Pb6S3Se2Te (P-3m1), neutral Se-on-S antisite (site 2 of 2), 36-atom cell by HSE06 -> mean outward NN displacement Δr around the defect 0.058 Å, maximum atomic displacement in the host lattice 0.058 Å
lithium aluminum molybdate (P$\bar{1}$, triclinic), vanadium incorporated on the Mo sublattice (site 1 of 2), 1 out of 8 by PBEsol -> substitution energy 1.03 eV
Zr2C (C2/m) by PBEsol -> density of electronic states g(E) within roughly 0.4 eV on either side of the Fermi level 0.563 states/eV per atom
ScAsO$_{3}$ (R3m, rhombohedral) by PBEsol -> hole effective mass (harmonic mean over directions) 1.808 mₑ
Pd$_{20}$Te$_{7}$ (R$\bar{3}$, rhombohedral) by r²SCAN -> unit-cell parameter a 11.93 Å, c-axis length 11.31 Å; vs experiment: a = 11.797, c = 11.172 Å (rhombohedral, Pd20Sb7 type)
BaBiS2F (P4/nmm), (101) surface, 11.8 Å film by LDA -> ionization potential (IP) 4.04 eV
Sb2SSe2 (Cm) by rVV10 -> atomic volume 27.2 Å3/atom
Hg2Zn2S3Te (P3m1), (11-20) surface, 8.1 Å film by LDA -> computed minimum direct band gap 1.067 eV
Co$_{2}$ZnSi (Fm$\bar{3}$m, cubic), Sb incorporated on the Si sublattice (Sb$_\text{Si}$), 1 out of 8 by PBEsol (remark: doubtful: the average over energy may be far from the value at the Fermi level itself, and can even change the other way) -> density of electronic states g(E) within roughly 0.4 eV on either side of the Fermi level 0.609 states/eV per atom
ordered Zr$_{0.5}$Ti$_{0.5}$SnS$_{4}$ (P2/m, monoclinic), As incorporated on the S sublattice (As$_\text{S}$) (next to 2 Sn and 1 Zr), 1 out of 16 by HSE06+D3(BJ) -> density of electronic states g(E) within roughly 0.4 eV on either side of the Fermi level 0.145 states/eV per atom
MgRh4ZnGa2 (P4/mmm), Hg substituting for Zn, 1 in 4 by MACE-MPA-0 (machine-learned potential) -> substitution energy 1.83 eV
CdHg2Zn2Se5 (Imm2), (010) surface, 8.3 Å film by HISS -> ionization potential (IP) 6.21 eV
Zr$_{3}$CoAl$_{3}$Sn$_{2}$(10$\bar{1}$0) slab (P$\bar{6}$2m, hexagonal), 6.0-Å-thick slab by HSE06 (remark: doubtful: it includes the strain energy of another functional's geometry) -> surface energy γ 1.21 J m-2
Th$_{5}$Pb$_{3}$ (P6$_{3}$/mcm, hexagonal), Zr incorporated on the Th sublattice (Zr$_\text{Th}$) (8-fold site), 1 out of 20 by PET-OMat-S (machine-learned potential) -> substitution energy 0.11 eV
Nb$_{3}$In(110) slab (P4/mmm, tetragonal), 7.2-Å-thick slab by optB86b-vdW -> density of electronic states g(E) within roughly 0.2 eV on either side of the Fermi level 1.094 states/eV per atom
Mg$_{2}$HfZn$_{3}$ (P4/mmm, tetragonal) by PBEsol -> density of electronic states g(E) within roughly 0.2 eV on either side of the Fermi level 0.380 states/eV per atom, Voigt–Reuss–Hill shear modulus 44.68 GPa, VRH-averaged elastic modulus E 111.3 GPa, elastic stiffness coefficient c$_{11}$ 111.2 GPa, elastic stiffness coefficient c$_{12}$ 59.60 GPa, elastic stiffness coefficient c$_{13}$ 55.43 GPa